HSE06-D3(BJ)//r2SCAN+rVV10 run on amorphous-phase Al2O3, θ(F) = 7.2 nm⁻², reaction Al* + 3 F* + 3 H2(g) → Al vacancy + AlH3(g) + 3 HF(g) at a top Al atom (originally bonded to 2 O and 2 F), 1.11 nm² surface cell (remark: r2SCAN+rVV10 missed its lab check on which materials etch; one patch of a glass that a learned potential made; the surface is metastable, as it has a lower form) finished: ΔE_rxn per atom removed (overall reaction) = 8.03 eV
HSE06-D3(BJ)//r2SCAN+rVV10 run on β-phase ZrF4(100), reaction Zr* + 4 F* + 2 Hacac(g) → Zr vacancy + ZrF2(acac)2(g) + 2 HF(g) at a top Zr atom (originally bonded to 6 F), 1.54 nm² surface cell (remark: r2SCAN+rVV10 missed its lab check on which materials etch) finished: ΔE_rxn per atom removed (overall reaction) = 2.67 eV
rev-vdW-DF2//r2SCAN+rVV10 run on amorphous-phase HfO2, θ(F) = 6.7 nm⁻², reaction Hf* + 4 F* + Hacac(g) → Hf vacancy + HfF3(acac)(g) + HF(g) at a top Hf atom (originally bonded to 5 F and 1 O), 1.19 nm² surface cell (remark: r2SCAN+rVV10 missed its lab check on which materials etch; one patch of a glass that a learned potential made; the surface is metastable, as it has a lower form) finished: ΔE_rxn per atom removed (overall reaction) = 3.23 eV
rev-vdW-DF2//r2SCAN+rVV10 run on bulk solid phase of CdF2 [Fm-3m], etch reaction CdF2(s) + CH4(g) → CdF(CH3)(g) + HF(g) (remark: only r2SCAN+rVV10 has a lab check's verdict) finished: ΔE_rxn per atom removed (overall reaction) = 2.91 eV
HSE06-D3(BJ)//r2SCAN+rVV10 run on bulk solid phase of La2O3 [P-3m1], etch reaction 1/2 La2O3(s) + 3 HCl(g) + PEt3(g) → LaCl3(PEt3)(g) + 1.5 H2O(g) (remark: only r2SCAN+rVV10 has a lab check's verdict) finished: ΔE_rxn per atom removed (overall reaction) = -0.85 eV
HSE06-D3(BJ)//r2SCAN+rVV10 run on bulk solid phase of HfO2 [P21/c], etch reaction HfO2(s) + 4 CF3COOH(g) → Hf(CF3COO)4(g) + 2 H2O(g) (remark: only r2SCAN+rVV10 has a lab check's verdict) finished: ΔE_rxn per atom removed (overall reaction) = 1.01 eV
RPBE//r2SCAN+rVV10 run on (01-12) InF3 surface, reaction In* + 3 F* + CH3OH(g) → In vacancy + InF2(OCH3)(g) + HF(g) at a top In atom (originally bonded to 6 F), 1.17 nm² surface cell (remark: r2SCAN+rVV10 missed its lab check on which materials etch) finished: ΔE_rxn per atom removed (overall reaction) = 3.65 eV
ωB97M-V//r2SCAN+rVV10 run on LiF(100), reaction Li* + F* + Zn(C2H5)2(g) → Li vacancy + Li(C2H5)(g) + ZnF(C2H5)(g) at a top Li atom (originally bonded to 5 F), 1.18 nm² cell (remark: r2SCAN+rVV10 missed its lab check on which materials etch) finished: ΔE_rxn per atom removed (overall reaction) = 5.58 eV
ωB97M-V//r2SCAN+rVV10 run on β-ZrF4(100), reaction Zr* + 4 F* + 4 CF3COOH(g) → Zr vacancy + Zr(CF3COO)4(g) + 4 HF(g) at a top Zr atom (originally bonded to 6 F), 1.54 nm² cell (remark: r2SCAN+rVV10 missed its lab check on which materials etch) finished: ΔE_rxn per atom removed (overall reaction) = 4.21 eV
RPBE//r2SCAN+rVV10 run on bare bixbyite In2O3(111) surface, reaction In* + 3 Hacac(g) → In vacancy holding 3 H + In(acac)3(g) at a top In atom (originally bonded to 5 O), 1.78 nm² surface cell (remark: r2SCAN+rVV10 missed its lab check on which materials etch) finished: ΔE_rxn per atom removed (overall reaction) = -0.50 eV
rev-vdW-DF2//r2SCAN+rVV10 run on (110) MgF2 surface, reaction Mg* + 2 F* + 2 Hhfac(g) → Mg vacancy + Mg(hfac)2(g) + 2 HF(g) at a top Mg atom (originally bonded to 5 F), 1.58 nm² surface cell (remark: r2SCAN+rVV10 missed its lab check on which materials etch) finished: ΔE_rxn per atom removed (overall reaction) = 3.79 eV
HSE06-D3(BJ)//r2SCAN+rVV10 run on fluorinated β-phase Ga2O3(010) with 11.6 F per square nanometre, reaction Ga* + 3 F* + 2 Hacac(g) → Ga vacancy + GaF(acac)2(g) + 2 HF(g) at a top Ga atom (originally bonded to 3 F and 2 O), 1.37 nm² surface cell (remark: r2SCAN+rVV10 missed its lab check on which materials etch; the surface is metastable, as it has a lower form) finished: ΔE_rxn per atom removed (overall reaction) = 3.29 eV
rev-vdW-DF2//r2SCAN+rVV10 run on bulk solid phase of ZnCl2 [Pna21], etch reaction ZnCl2(s) + 2 HNMe2(g) → Zn(NMe2)2(g) + 2 HCl(g) (remark: only r2SCAN+rVV10 has a lab check's verdict) finished: ΔE_rxn per atom removed (overall reaction) = 3.66 eV
HSE06-D3(BJ)//r2SCAN+rVV10 run on clean w-ZnO(10-10), reaction Zn* + 2 HCl(g) + pyridine(g) → Zn vacancy holding 2 H + ZnCl2(py)(g) (py = pyridine) at a top Zn atom (originally bonded to 3 O), 1.34 nm² surface cell (remark: not checked against measurements) finished: ΔE_rxn per atom removed (overall reaction) = -2.32 eV
rev-vdW-DF2//r2SCAN+rVV10 run on CoCl2(10-14) with one added CoCl2 unit, reaction Co* + 2 Cl* + CO(g) → CoCl2(CO)(g) at the added Co atom (originally bonded to 4 Cl), 1.49 nm² cell (remark: not checked against measurements; another spin state is close in energy) finished: ΔE_rxn per atom removed (overall reaction) = 0.07 eV
rev-vdW-DF2//r2SCAN+rVV10 run on bulk Mo [Im-3m], etch reaction Mo(s) + 2 Hhfac(g) → Mo(hfac)2(g) + H2(g) (remark: only r2SCAN+rVV10 has a lab check's verdict; another spin state is close in energy) finished: ΔE_rxn per atom removed (overall reaction) = 1.67 eV